Calculated properties

Au4Cu(10-11) surface (R-3m), 10.1 Å thick film / DFT (PBE) / work function φ 5.0 eV